First-principles data

N_O in monoclinic HfO₂ (threefold O site, charge +4, 1 unpaired electron, N relaxed off the site like an interstitial beside a vacancy, no free-carrier scattering, 1×10²⁰ cm⁻³, direction-averaged) was studied in r2SCAN + T-matrix and Boltzmann transport (remark: this method missed its lab check on dopants that give free carriers; the defect's scattering is probably a little low; leaves out scattering by the defect's spin or reorientation; the host's anharmonic force constants fit less well than usual), where its lattice thermal conductivity reduction at 300 K equals 27 % and its 1/κ_defective − 1/κ_pristine at 300 K equals 28 m K/kW.

Within CCSD(T)//ωB97X-D3(BJ), the gas-phase dissociative ionization e⁻ + BH(tBu)2 → BH(tBu)⁺ (rearranged) + tBu + 2 e⁻ (remark: not checked against measurements) is found to have a thermochemical reaction threshold ΔE(0 K) of 10.02 eV.

An ordered monolayer of the phosphonic acid C18H39O3P (R-PO(OH)2 → RPO3H* + ½ H2, R = octadecyl) on bare Pd(111) substrate (1-molecule cell, 3.81 molecules/nm²) was studied in optB88-vdW on rev-vdW-DF2 geometries (remark: not checked against measurements; r2SCAN+rVV10's magnetism here may be an artefact), where its reaction energy per molecule relative to the uncoated surface and gas-phase molecules (negative = favorable) equals -3.23 eV.

Within RPBE-D3//r2SCAN+rVV10, SiMe3(NHSiMe3) adsorbed on Si0.5Ge0.5(100), with OH on each dimer's Si and H on its Ge, on alternate sides of the row (molecular adsorption, coverage 0.82 nm⁻²) (remark: not checked against measurements; one random arrangement of the alloy) is found to have an adsorption energy, negative when adsorption is favourable of -0.79 eV.